{"compound": "Cd4 Mn1 Se4 Te1", "space_group": "I-4, tetragonal", "method": "r²SCAN", "total magnetic moment per atom [μ_B/atom]": 0.50}
{"compound": "Ga1 In1 O8 Ta2", "space_group": "Cm, monoclinic", "method": "PBEsol", "V/N [Å³ per atom]": 13.4}
{"compound": "F6 Li1 Rb2 Sb1", "space_group": "Fm-3m, cubic", "method": "MS2", "calculated band-gap energy [eV]": 4.26}
{"compound": "ordered In0.5Al0.5As", "space_group": "P3m1, trigonal", "system": "(11-20) plane strained biaxially by -3%", "method": "LDA", "calculated band-gap energy [eV]": 0.71}
{"compound": "C12H11Cl3CoN6", "space_group": "P-1, triclinic", "method": "optB86b-vdW", "maximum atom-resolved spin moment [μ_B]": 2.410}
{"compound": "Ge1 Mn1 Sm1", "space_group": "P4/nmm, tetragonal", "method": "PET-OMat-S (machine-learned potential)", "E_f [eV per atom]": -0.52}
{"compound": "As3 N5", "space_group": "C2/c, monoclinic", "system": "under an applied pressure of 10 GPa", "method": "PBEsol", "V/N [Å³ per atom]": 12.3}
{"compound": "Bi5 In1 Ta3", "space_group": "P6/mmm, hexagonal", "method": "PET-OMat-S (machine-learned potential)", "c44 [GPa]": 4.67, "VRH Poisson's ratio": 0.327}
{"compound": "magnetite (iron(II,III) oxide)", "space_group": "Fd-3m, cubic", "system": "+4.5% shear, axes [110] and [001]", "method": "MS-PBEl", "total magnetic moment per atom [μ_B/atom]": 0.57, "lab value": "unstrained Fe3O4 (inverse spinel (magnetite), Fd-3m): saturation moment per atom 0.581 μB (0 K)"}
{"compound": "Be3HgSe4", "space_group": "P-43m", "method": "LDA", "V/N [Å³ per atom]": 19.1}
{"compound": "Bi1 K1 S1 Te1", "space_group": "P21/m, monoclinic", "method": "PBEsol", "E_rel (reference: R3m ordering, 33% unlike pairs) [meV per atom]": 11.21}
{"compound": "Al2 La4 O1", "space_group": "I4/mmm, tetragonal", "method": "MACE-MPA-0 (machine-learned potential)", "c44 [GPa]": 17.01, "VRH Poisson's ratio": 0.295, "isotropic aggregate V_P [km/s]": 3.943, "isotropic aggregate V_S [km/s]": 2.126, "Debye characteristic temperature from elastic data [K]": 232.5}
{"compound": "Al6Te7Se", "space_group": "Pm", "method": "vdW-DF-cx", "calculated band-gap energy [eV]": 0.00}
{"compound": "Ga1 In3 Mg12 Zn2", "space_group": "P-6, hexagonal", "system": "(10-10) plane strained biaxially by +3%", "method": "r²SCAN", "lattice parameter c [Å]": 6.944, "calculated density [g/cc]": 3.554, "avg. NN distance r_NN [Å]": 2.872, "d_min(In–first shell) [Å]": 2.907, "longest In bond length in the first coordination shell [Å]": 3.472, "lattice strain Δd/d_0 of the (10-10) planes [%]": -2.204}
{"compound": "C1 Hf2 N3 Zr2", "space_group": "P3m1, trigonal", "system": "under an applied pressure of 1.5 GPa", "method": "r²SCAN", "ΔV/V [%]": -0.573}
{"compound": "VGe2", "space_group": "Fddd", "method": "AM05", "density of states N(E) averaged over approximately E_F ± 0.2 eV [states/eV per atom]": 0.699}